DFT results

When Ta11TcGe24 (Pmmm) is calculated with r2SCAN meta-GGA, the shear modulus is 135 GPa and the elastic modulus is 318 GPa. When a (010)-oriented surface of CuCrO4 (P-1, No. 2) is calculated with r2SCAN+U+rVV10, the surface energy σ is 0.30 J m⁻². When Re2GaAlSi2 (P4mm, No. 99) is calculated with r2SCAN meta-GGA, the theoretical V(dE_g/dV) is 0.72 eV, the pressure derivative of the band gap is -3.2 meV per GPa and the theoretical change in the minimum direct gap per unit volumetric strain is 0.61 eV. We ran r2SCAN+rVV10 on NaSn6Ge24MoTe32 (Cm) (remark: with spin-orbit coupling) and found that its signed distance to the hull of all other phases (positive above) is 66 meV atom⁻¹. When Na3Mo3Sb2As (P21/m, No. 11) (nonmagnetic calculation) is calculated with r2SCAN+rVV10, the atomic volume is 22.7 Å³ per atom. When Mg8TiHg5Zn2 (Pmm2, No. 25) is calculated with r2SCAN meta-GGA, the ΔEf is -0.13 eV atom⁻¹. When K2Yb7 (P-3m1, No. 164) is calculated with r2SCAN+rVV10, the atomic volume is 39.7 Å³ per atom. We ran HSE06 hybrid DFT on Bi4Ru6O19 (P1, No. 1) and found that its theoretical minimum vertical gap between the valence and conduction bands is 0.92 eV. When BiRe2O6 (C2/c) is calculated with r2SCAN+rVV10, the bulk modulus K is 166 GPa. We ran r2SCAN meta-GGA on Sr3BiVO8 (R3m, No. 160) and found that its crystal density is 5.35 g/cm^3 and its E_coh per atom is 5.17 eV atom⁻¹. We ran r2SCAN+rVV10 on CaTe3 (P4/mmm, No. 123) and found that its atomic volume is 32.3 Å³ per atom. When a (001)-oriented surface of CoPt (C2/m, No. 12) is calculated with r2SCAN meta-GGA, the surface energy σ is 1.49 J m⁻². We ran r2SCAN meta-GGA on Ti2TaC3 (P-3m1, No. 164) and found that its ΔEf is -0.93 eV atom⁻¹. We ran r2SCAN meta-GGA on Sc3CrO6 (R-3, No. 148) and found that its atomic volume is 11.3 Å³ per atom. When Cs2Ag7Cd8 (P-3, No. 147) is calculated with r2SCAN+rVV10, the magnetic moment per atom is 0.00 Bohr magnetons per atom. When a (11-21)-oriented surface of LaCo2Al9 (P6/mmm, No. 191) (nonmagnetic calculation) is calculated with r2SCAN meta-GGA, the surface energy σ is 1.44 J m⁻². When a (110)-oriented surface of HfZr2Ni2 (P4/mbm, No. 127) (nonmagnetic calculation) is calculated with r2SCAN meta-GGA, the surface energy σ is 2.03 J m⁻². When NbMo6Se8 (P1, No. 1) is calculated with DFT (PBEsol), the crystal density is 7.18 g/cm^3 and the DOS at EF is 0.43 per eV per atom. When a (111)-oriented surface of NiCuZn2 (P4/mmm, No. 123) (slab: large) is calculated with the study of adsorption in HSE06+D4 (starting from r2SCAN's structures), the H adsorption energy (HSE06+D4) is -0.47 eV, the CH3 adsorption energy (HSE06+D4) is 0.68 eV and the ΔΔE_ads(H − CH3) with the D4-corrected HSE06 hybrid functional is -1.15 eV. We ran r2SCAN meta-GGA on Sc6Fe2Al (Immm) and found that its surface energy γ of the lowest-energy face in its most stable termination is 1.16 J m⁻² and its electron work function for the energetically most favorable surface orientation and termination is 3.40 eV. When GdAg14Cd6InSn6Te14Se14 (P1, No. 1) is calculated with r2SCAN+rVV10, the atomic volume is 30.2 Å³ per atom. When a (120)-oriented surface of Ca4Tc5O20 (I41/a, No. 88) is calculated with r2SCAN meta-GGA, the r2SCAN E_ads(H2, molecular) is -0.10 eV. When K2In2Te3 (Fmm2, No. 42) is calculated with r2SCAN+rVV10, the crystal density is 4.66 g/cm^3 and the E_coh per atom is 2.80 eV atom⁻¹. We ran r2SCAN meta-GGA on Y2Ni2O7 (P-1) and found that its bulk modulus K is 77 GPa.